formula, space group, functional, result
B1 Nb1 O4, #141, evGW0, computed bandgap energy 4.6 eV
S1 Se1 Si1, #12, r2SCAN+rVV10, formation energy from the elements -0.6 eV/atom
P4 S10, #2, DD-r2SCANH, computed bandgap energy 4.2 eV
Mg4 Mo2 O9, #15, r2SCAN+U, net magnetization 0.1 Bohr magnetons per atom
Al5 B1 O9, #36, r2SCAN+rVV10, net magnetization 0.0 Bohr magnetons per atom
As4 Ca3 In2, #58, r2SCAN+rVV10, net magnetization 0.0 Bohr magnetons per atom
Li1 O1 Rb1, #62, HSE, computed min. direct gap 3.84 eV; calculated density 3.52 g/cm³; decomposition energy (negative if stable) -5 meV per atom
Al2 N2 O3 Si1 Sr1, #19, r²SCAN, B0 126 GPa
As1 Te5 Zr4, #12, r2SCAN+rVV10, formation energy from the elements -1.1 eV/atom
Cl12 Mn5 Na1, #12, r2SCAN+U+rVV10, modulus of rigidity 12 GPa; E-modulus 31 GPa
Al17 N3 O21, #1, the RPA on formation and cohesion (on r2SCAN's orbitals), RPA atomization energy per atom 6.04 eV/atom; ΔEf^RPA -3.09 eV/atom
CaPo, Fm-3m, r2SCAN+rVV10, B0 37 GPa
Fe1 Li4 O6 Sb1(131) surface, #5, r2SCAN+U, surface energy 0.9 J/m²
LaBO3, Pnma, DD-r2SCANH with spin-orbit coupling, "DD-r²SCANH direct–fundamental gap difference Eg,dir − Eg 0.04 eV"
O13 P4 Y2, #20, r²SCAN, B0 76 GPa
Ba1 Fe4 O8 Sr1, #162, UppASD on a fit to orders in HSE06, Néel temperature used in the spin-dynamics simulation 726 K; maximum spin-wave frequency at 300 K 28.8 THz; linewidth of the highest-frequency magnons at 300 K 2.0 THz
Hg2 O4 V1, #14, r2SCAN+U, formation energy from the elements -1.4 eV/atom
Mg2 S1 Se2 Zn1, #36, the RPA on the bulk modulus (on r2SCAN's orbitals), bulk modulus K calculated within the RPA 59.4 GPa
Cu11 O26 V6, #2, r2SCAN+U, B0 82 GPa
Ba1 H1 O4 Rb1 Si1, #4, the RPA on the volume (on r2SCAN's orbitals), RPA equilibrium volume 15.75 Å³ per atom
Al1 Ge1 Ni6, #225, r²SCAN, B0 208 GPa
Mn1 O8 P2 W1, #11, r2SCAN+U, formation energy from the elements -2.3 eV/atom
half-Heusler LiCaAs, #216, HSE, computed bandgap energy 2.4 eV
CdSnGeAsP, P1, r²SCAN, modulus of rigidity 31 GPa; E-modulus 78.4 GPa